Calculated properties

The (110) surface of Zr5RhZn4 in P4/mmm (7.0 Å film) was studied in HSE06 hybrid DFT, where its density of states within about 0.2 eV of the Fermi level equals 0.787 states/eV per atom.

Within r2SCAN meta-GGA, Mg2PtSn in P4/mmm (remark: doubtful) is found to have a density of states within about 0.2 eV of the Fermi level of 0.291 states/eV per atom.

the Ba2Mg6In(100) surface in C2/m (15.9 Å film) was studied in r²SCAN+D3(BJ), where its work function equals 2.63 eV.

A neutral indium-on-cobalt antisite defect in Co2Ni2InSb in P-6m2 (36-atom cell, from the pure elements) was studied in DFT (PBEsol) (remark: not the ground state), where its defect formation energy equals 0.26 eV.

Within optPBE-vdW, a neutral native carbon interstitial in Zr4InSiC2 in P-6m2 (32-atom cell, from the pure elements) (remark: doubtful: it includes the strain energy of another functional's geometry) is found to have a defect formation energy of 0.53 eV.

Ba2GeO2S2 in P2_1/m was studied in MACE-MPA-0+D3(BJ) (machine-learned potential), where its lowest optical phonon at the zone centre (negative if imaginary) equals 49.36 cm⁻¹.

The (111) surface of IrRh3 in Pm-3m (4.4 Å film) was studied in HSE12s (remark: doubtful: it includes the strain energy of another functional's geometry), where its surface energy equals 2.38 J/m2.

Within r2SCAN meta-GGA, substitutional nickel on the iron site in K2TlFeO4 in I-4 (1 in 4) (remark: not the ground state) is found to have a net spin moment of the cell of 18 μB and a largest spin moment on one atom of 3.943 μB.

Within DFT (PBEsol), Zn substituting for Ag (site 3 of 4) in Ag7Al in Pmmm (1 in 28) is found to have a density of states within about 0.4 eV of the Fermi level of 0.261 states/eV per atom.

Within HISS, substitutional nitrogen on the oxygen site in CdCoC2O6 in R-3 (1 in 24) is found to have a calculated gap between filled and empty levels of 3.916 eV, a net spin moment of the cell of 13 μB and a largest spin moment on one atom of 2.762 μB.

Within PET-OMat-S (machine-learned potential), Sc4Pd2Al in R-3m is found to have an elastic constant C44 of 34.59 GPa, a Poisson's ratio (Hill average) of 0.372, a longitudinal speed of sound in a polycrystal of 4.738 km/s, a transverse speed of sound in a polycrystal of 2.139 km/s and an elastic Debye temperature of 263.0 K.

The neutral oxygen interstitial in La2Rh3AuGa4 in P-4m2 (30-atom cell) was studied in optB88-vdW, where its density of states within about 0.4 eV of the Fermi level equals 0.641 states/eV per atom.

The (110) surface of Pb4SnSSe4 in I4/m (13.5 Å film) was studied in MS-B86bl (remark: doubtful: it includes the strain energy of another functional's geometry), where its surface energy equals 0.19 J/m2.

Within vdW-DF2, the neutral copper interstitial in K2CdSn in Cmcm (32-atom cell) is found to have a calculated gap between filled and empty levels of 0.000 eV.

Within DFT (PBEsol), a neutral B-on-V antisite in TaVB3 in Cmcm (50-atom cell) is found to have a density of states within about 0.4 eV of the Fermi level of 0.314 states/eV per atom.

Within DFT (PBEsol), PtBi2Se in R-3m is found to have a density of states within about 0.4 eV of the Fermi level of 0.469 states/eV per atom.

AgNiSO4F in P-1 was studied in AM05, where its largest spin moment on one atom equals 1.579 μB.

Within rev-vdW-DF2, a (001)-oriented slab of ScIrAl2 (about 14 Å thick (on the ordered crystal's own axes), with Tl for the outermost Al) is found to have a density of states within about 0.2 eV of the Fermi level of 0.655 states/eV per atom.

Substitutional cadmium on the scandium site in ScSH in P-6m2 (1 in 8) was studied in HSE06 hybrid DFT, where its calculated widest gap near the Fermi level equals 1.654 eV and its calculated gap between filled and empty levels equals 0.000 eV.

Within HSE06 hybrid DFT, substitutional platinum on the copper site in Ti5Cu in Cmmm (1 in 6) is found to have a substitution energy of -2.69 eV.

Ba2N2F in C2/c was studied in r2SCAN meta-GGA, where its energy of formation equals -1.71 eV/atom.

Within HSE06 hybrid DFT, substitutional germanium on the phosphorus site (site 2 of 2) in ordered InP0.6As0.4 in C2/m (1 in 9) is found to have a substitution energy of 0.85 eV.

Within r²SCAN+rVV10+SOC, the Hg2SiTe4(101) surface in I-42m (11.1 Å film) is found to have an electron affinity of 4.02 eV.

Substitutional boron on the oxygen site (5-fold site) in Ca5Ir3O12 in P-62m (1 in 24) was studied in MACE-MPA-0 (machine-learned potential), where its substitution energy equals 5.19 eV.